Simulation summary

CuSr2H6 (No. 139) by DFT (r2SCAN) => Sr 4d contribution to N(EF) in states per eV per Sr atom 0.15, Cu 3d contribution to N(EF) in states per eV per Cu atom 0.29, H 1s contribution to N(EF) in states per eV per H atom 0.076
Zn5PtCa2 (No. 63) by DFT (r2SCAN) => Ca 3d contribution to N(EF) in states per eV per Ca atom 0.51, Pt 5d contribution to N(EF) in states per eV per Pt atom 0.18, Zn 3d contribution to N(EF) in states per eV per Zn atom 0.007
La3Cu4Sn2Ge2 (Immm) by DFT (r2SCAN) => La 5d contribution to N(EF) in states per eV per La atom 0.40, La 4f contribution to N(EF) in states per eV per La atom 0.046, Cu 3d contribution to N(EF) in states per eV per Cu atom 0.088, Sn 5s contribution to N(EF) in states per eV per Sn atom 0.014, Sn 5p contribution to N(EF) in states per eV per Sn atom 0.32, Ge 4s contribution to N(EF) in states per eV per Ge atom 0.006
IrAu3Zn4 (P4/mmm) by DFT (r2SCAN) => Ir 5d contribution to N(EF) in states per eV per Ir atom 0.36, Au 5d contribution to N(EF) in states per eV per Au atom 0.055, Zn 3d contribution to N(EF) in states per eV per Zn atom 0.008
CdCsH (No. 63) by r2SCAN+rVV10 => Cd 4d contribution to N(EF) in states per eV per Cd atom 0.001, H 1s contribution to N(EF) in states per eV per H atom 0.011
Ru2Y3Si4 (No. 12) by DFT (r2SCAN) => Y 4d contribution to N(EF) in states per eV per Y atom 0.49, Ru 4d contribution to N(EF) in states per eV per Ru atom 0.56, Si 3p contribution to N(EF) in states per eV per Si atom 0.23
CuPt6Ni (No. 123) by DFT (r2SCAN) => Ni 3d contribution to N(EF) in states per eV per Ni atom 1.32, Pt 5d contribution to N(EF) in states per eV per Pt atom 0.81, Cu 3d contribution to N(EF) in states per eV per Cu atom 0.17
GaCoSr2N (No. 123) by DFT (r2SCAN) => Sr 4d contribution to N(EF) in states per eV per Sr atom 0.26, Co 3d contribution to N(EF) in states per eV per Co atom 0.28, Ga 4s contribution to N(EF) in states per eV per Ga atom 0.050, Ga 4p contribution to N(EF) in states per eV per Ga atom 0.83, N 2p contribution to N(EF) in states per eV per N atom 0.11
ZrPd9Al2 (P4/mmm) by DFT (r2SCAN) => Zr 4d contribution to N(EF) in states per eV per Zr atom 0.36, Pd 4d contribution to N(EF) in states per eV per Pd atom 0.50, Al 3p contribution to N(EF) in states per eV per Al atom 0.14
GaPt5Mg4 (No. 123) by DFT (r2SCAN) => Pt 5d contribution to N(EF) in states per eV per Pt atom 0.21, Ga 4s contribution to N(EF) in states per eV per Ga atom 0.045, Ga 4p contribution to N(EF) in states per eV per Ga atom 0.28
Co2Sc5As (No. 140) by DFT (r2SCAN) => Sc 3d contribution to N(EF) in states per eV per Sc atom 0.84, Co 3d contribution to N(EF) in states per eV per Co atom 0.57, As 4s contribution to N(EF) in states per eV per As atom 0.011, As 4p contribution to N(EF) in states per eV per As atom 0.072
Al5PdSc6 (No. 65) by DFT (r2SCAN) => Sc 3d contribution to N(EF) in states per eV per Sc atom 0.79, Pd 4d contribution to N(EF) in states per eV per Pd atom 0.74, Al 3p contribution to N(EF) in states per eV per Al atom 0.24
Al4CuMn3 (No. 123) by DFT (r2SCAN) => Mn 3d contribution to N(EF) in states per eV per Mn atom 0.54, Cu 3d contribution to N(EF) in states per eV per Cu atom 0.046, Al 3p contribution to N(EF) in states per eV per Al atom 0.16
AgCoLa3 (No. 62) by DFT (r2SCAN) => La 5d contribution to N(EF) in states per eV per La atom 0.86, La 4f contribution to N(EF) in states per eV per La atom 0.083, Co 3d contribution to N(EF) in states per eV per Co atom 0.34, Ag 4d contribution to N(EF) in states per eV per Ag atom 0.039
BiSn3In3 (No. 2) by DFT (r2SCAN) => In 5s contribution to N(EF) in states per eV per In atom 0.073, In 5p contribution to N(EF) in states per eV per In atom 0.34, Sn 5s contribution to N(EF) in states per eV per Sn atom 0.072, Sn 5p contribution to N(EF) in states per eV per Sn atom 0.42, Bi 6s contribution to N(EF) in states per eV per Bi atom 0.045, Bi 6p contribution to N(EF) in states per eV per Bi atom 0.51
PtRh6V (No. 123) by DFT (r2SCAN) => V 3d contribution to N(EF) in states per eV per V atom 0.76, Rh 4d contribution to N(EF) in states per eV per Rh atom 0.99, Pt 5d contribution to N(EF) in states per eV per Pt atom 1.15
Y5Ce3N8 (No. 166) by DFT (r2SCAN) => Ce 5d contribution to N(EF) in states per eV per Ce atom 0.21, Ce 4f contribution to N(EF) in states per eV per Ce atom 1.44, Y 4d contribution to N(EF) in states per eV per Y atom 0.20, N 2p contribution to N(EF) in states per eV per N atom 0.031
AlPd2Zr2 (No. 15) by DFT (r2SCAN) => Zr 4d contribution to N(EF) in states per eV per Zr atom 1.23, Pd 4d contribution to N(EF) in states per eV per Pd atom 0.22, Al 3p contribution to N(EF) in states per eV per Al atom 0.46
GaRh6Mn5 (No. 71) by DFT (r2SCAN) => Mn 3d contribution to N(EF) in states per eV per Mn atom 0.28, Rh 4d contribution to N(EF) in states per eV per Rh atom 0.55, Ga 4s contribution to N(EF) in states per eV per Ga atom 0.037, Ga 4p contribution to N(EF) in states per eV per Ga atom 0.20
Ga2ZnPd4Ni (No. 123) by DFT (r2SCAN) => Ni 3d contribution to N(EF) in states per eV per Ni atom 1.13, Pd 4d contribution to N(EF) in states per eV per Pd atom 0.23, Zn 3d contribution to N(EF) in states per eV per Zn atom 0.007, Ga 4s contribution to N(EF) in states per eV per Ga atom 0.051, Ga 4p contribution to N(EF) in states per eV per Ga atom 0.38
orthorhombic OsB2 (No. 59) by DFT (r2SCAN) => Os 5d contribution to N(EF) in states per eV per Os atom 0.34, B 2p contribution to N(EF) in states per eV per B atom 0.087
Al6MoNb (No. 123) by DFT (r2SCAN) => Nb 4d contribution to N(EF) in states per eV per Nb atom 0.23, Mo 4d contribution to N(EF) in states per eV per Mo atom 0.29, Al 3p contribution to N(EF) in states per eV per Al atom 0.051
Ru6La2CaP6 (No. 71) by DFT (r2SCAN) => Ca 3d contribution to N(EF) in states per eV per Ca atom 0.31, La 5d contribution to N(EF) in states per eV per La atom 0.69, La 4f contribution to N(EF) in states per eV per La atom 0.12, Ru 4d contribution to N(EF) in states per eV per Ru atom 0.38, P 3p contribution to N(EF) in states per eV per P atom 0.20
Ni2FeP (No. 62) by DFT (r2SCAN) => Fe 3d contribution to N(EF) in states per eV per Fe atom 0.54, Ni 3d contribution to N(EF) in states per eV per Ni atom 0.35, P 3p contribution to N(EF) in states per eV per P atom 0.21